Calculated properties

At the r²SCAN+U level, Co5RhO8 [R-3m] shows a rms displacement at 298 K (Co, c) of 0.058 Å, a rms displacement at 298 K (Co, perpendicular to c) of 0.057 Å, a rms displacement at 298 K (Rh, c) of 0.046 Å, a rms displacement at 298 K (Rh, perpendicular to c) of 0.052 Å, a rms displacement at 298 K (O, c) of 0.064 Å and a rms displacement at 298 K (O, perpendicular to c) of 0.064 Å.
According to r2SCAN, BaZrSi2O7 [P2_1/c] (600 K) has a lattice thermal conductivity of 1.9 W/(m K), an isotopically pure lattice thermal conductivity of 1.9 W/(m K), a lattice thermal conductivity in 100 nm grains of 1.6 W/(m K), a lattice thermal diffusivity of 0.72 mm²/s, an isochoric heat capacity of 2.60 MJ/(m³ K) and a heat capacity weighted anharmonic linewidth percent of frequency of 3.3.
At the r²SCAN+rVV10 level, Cu2MnGaTe4 [I-42m] (300 K) shows a cubic forces at classical thermal displacements percent of harmonic of 23, a four phonon percent of heat carrying phonons scattering of 20 and a tunnelling percent of conductivity of 2.
According to r²SCAN + spin-orbit coupling, conduction electrons in Sr7H12Br2 [P-6] has a highest power factor over relaxation time (300 K) of 11 ×10¹⁰ W/(m K² s), a highest power factor over relaxation time (600 K) of 27 ×10¹⁰ W/(m K² s) and a highest power factor over relaxation time (900 K) of 34 ×10¹⁰ W/(m K² s).
At the r2SCAN level, β-NaLiSO4 [P31c] shows a highest polar longitudinal frequency of 1217 cm-1.
At the r²SCAN+rVV10 level, La4Sb3 [I-43d] shows a rms displacement along one axis at 298 K (La) of 0.101 Å and a rms displacement along one axis at 298 K (Sb) of 0.097 Å.
At the r²SCAN+rVV10 level, Nb2O5 [P21/m] shows a nearest neighbours (Nb–O) of 1.71 Å.
According to r2SCAN, MoTeO6 [R-3] (300 K) has a frequency below which heat is carried (50%) of 95 cm-1 and a frequency below which heat is carried (90%) of 165 cm-1.
According to r2SCAN, BaZnF5 [Immm] has a nearest neighbours (Zn–F) of 1.84 Å and a nearest neighbours (Ba–F) of 2.55 Å.
At the r2SCAN level, lanthanum gallium germanate (La3Ga5GeO14) [P321] shows a percent change of axes for 1 percent of volume (a) of 0.38 and a percent change of axes for 1 percent of volume (c) of 0.25.
According to r²SCAN+U, FeSc2S4 [Fd-3m] (remark: without LO-TO splitting) has a highest zone-center phonon of 368 cm-1.
At the r²SCAN + spin-orbit coupling level, conduction electrons in RbY2CuS4 [Cmcm] shows a highest power factor over relaxation time (300 K) of 5.6 ×10¹⁰ W/(m K² s), a highest power factor over relaxation time (600 K) of 16 ×10¹⁰ W/(m K² s) and a highest power factor over relaxation time (900 K) of 25 ×10¹⁰ W/(m K² s).